{"formula": "Ag2ZnSnSTe3", "sg": "Cm", "xc": "N12-SX", "computed lowest direct bandgap [eV]": 0.409}
{"formula": "Ba3WO6", "sg": "Fm-3m, cubic", "xc": "HSE06+BSE", "electron–hole binding energy of the lowest direct excitonic state [eV]": 0.973, "lowest optically allowed excitonic transition energy [eV]": 3.517, "refractive index at 589 nm including excitonic effects": 2.159}
{"formula": "Sr4SeTe3", "sg": "Cmmm", "case": "+2.4% uniaxial strain along [100]", "xc": "PET-MAD-S 1.6 (machine-learned potential)", "average volume per atom [A^3/atom]": 36.1}
{"formula": "HfZrV6Ge4", "sg": "Amm2", "case": "-1.2% biaxial strain in the (001) plane", "xc": "DFT (r2SCAN)", "a [Å]": 5.062, "b lattice parameter [Å]": 5.057, "length of lattice vector c [Å]": 14.18, "ρ_calc [g cm⁻³]": 7.922, "⟨dNN⟩ [Å]": 2.572, "shortest V nearest-neighbour distance [Å]": 2.524}
{"formula": "Ir4Bi4TeS3", "sg": "R3, rhombohedral", "xc": "hybrid DFT (HSE06)", "computed lowest direct bandgap [eV]": 1.488, "median energy of optical excitations [eV]": 3.699}
{"formula": "Sr4As2ClBr", "sg": "P1, triclinic", "xc": "hybrid DFT (HSE06)", "ρ_calc [g cm⁻³]": 3.929, "⟨dNN⟩ [Å]": 3.119, "a [Å]": 8.993, "b lattice parameter [Å]": 8.992, "length of lattice vector c [Å]": 11.93}
{"formula": "GaAlAs2", "sg": "P-4m2, tetragonal", "case": "[100]–[001] shear strain: +3.6%", "xc": "DFT (PBEsol)", "hole effective mass mh* harmonically averaged over directions [m_0]": 0.155, "E_strained − E_unstrained [meV atom⁻¹]": 4.865, "shearing stress [GPa]": 1.903}
{"formula": "Zn3BeN2O", "sg": "P4/mmm, tetragonal", "xc": "hybrid DFT (HSE06)", "average volume per atom [A^3/atom]": 10.2}
{"formula": "Zn4Cd6SeSTe8", "sg": "P1, triclinic", "case": "+1% equibiaxial strain in (001)", "xc": "sX-LDA", "computed lowest direct bandgap [eV]": 1.315}
{"formula": "Ga3PAs2", "sg": "C2/c, monoclinic", "xc": "DFT (r2SCAN)", "remark": "doubtful: it includes the strain energy of another functional's geometry", "configurational energy relative to the ordered C2/m structure containing 56% unlike pairs [meV atom⁻¹]": -1.222}
{"formula": "BaLaAl2O6", "sg": "P4/mmm", "xc": "DFT (PBEsol)", "density of states within about 0.2 eV of the Fermi energy [states/eV per atom]": 0.743}
{"formula": "PtAgIr6", "sg": "P4/mmm, tetragonal", "xc": "HSE12s", "average volume per atom [A^3/atom]": 14.4}